Calculated properties

The reaction La-O + H2O → La-OH + H-O of one molecule with one La-O bond in a-La2O3 (at one 2.34 Å bond picked as typical, with the attacked La bonded to 7 O, and the leaving O to 4 La at angles of 96°, 102° and 102° to the bond, with the molecule beside it, before it reacts) was studied in r²SCAN+rVV10 (remark: a learned potential made the glass; other bonds change too), where its attacked-La Bader charge equals 2.09 e, its AIM charge on the departing oxygen atom equals -1.37 e, its Bader charge of the oxygen from the molecule equals -1.34 e and its net atomic charge of the transferred H from Bader analysis equals 0.62 e.